Simulation summary

Formula, Symmetry, System, Method, Result
WNi3Cu2, P4/mmm, with the lattice vectors of WNi3Zn2, r²SCAN, calculated band gap 0.00 eV
LaNiPdAs2, I-4m2, under biaxial strain of +0.5% in the (110) plane, HSE, lowest zone-centre optic mode frequency (negative when imaginary) 41.37 cm⁻¹